Simulation summary

rev-vdW-DF2 run on a 3-atom Pt cluster on Si(111), with one CH3 on each top Si atom, lowest form found, unreacted with the surface (remark: the same calculation in r2SCAN+rVV10 missed its lab check; may include a change of the surface itself; rests on an intact structure that is metastable against reacting with the surface) finished: E_f/atom, referenced to the bulk metal = 2.66 eV